Computed values

CoRuAlGe (F-43m) / r2SCAN meta-GGA (remark: metallic, and in good metals electrons carry most of the heat) / K/G 2.71 / speed of sound (longitudinal) 5.94 km s⁻¹ / S-wave velocity VS 2.95 km s⁻¹ / average acoustic velocity 3.31 km s⁻¹ / Debye temperature TD 425 K / κ_min 1.2 W m-1 K-1
IrZn3 (I4/mmm) / r2SCAN meta-GGA / average QTAIM charge of Ir -1.06 e / average QTAIM charge of Zn 0.35 e